{"formula": "Be1 Cd1 Ge2 P4", "sg": "I-4, tetragonal", "xc": "r²SCAN", "energy of formation [eV per atom]": -0.2}
{"formula": "B1 C2 Fe3 Sc6 Zn3", "sg": "C2/m, monoclinic", "xc": "PET-OMat-S (machine-learned potential)", "energy of formation [eV per atom]": -0.4}
{"formula": "CsTlCl₃ (cesium thallium trichloride)", "sg": "Pm-3m, cubic", "xc": "MACE-MPA-0 (machine-learned potential)", "energy of formation [eV per atom]": -1.4}
{"formula": "Ag1 Cr6 Se8", "sg": "R-3, rhombohedral", "xc": "PET-OMat-S (machine-learned potential)", "energy of formation [eV per atom]": -0.4}
{"formula": "Si3GeC4", "sg": "Cm", "case": "Cm order with 33% unlike pairs", "xc": "PET-MAD-S 1.6 (machine-learned potential)", "energy of formation [eV per atom]": -0.2}
{"formula": "Ni4 Pt3", "sg": "C2/m, monoclinic", "xc": "r²SCAN", "energy of formation [eV per atom]": -0.1}
{"formula": "Rb2NbI6", "sg": "Fm-3m", "xc": "LDA", "remark": "doubtful: it includes the strain energy of another functional's geometry", "energy of formation [eV per atom]": -1.2}
{"formula": "Fe2 Ga1 La1", "sg": "P6₃/mmc, hexagonal", "xc": "HSE06", "remark": "doubtful: it includes the strain energy of another functional's geometry", "energy of formation [eV per atom]": 0.1}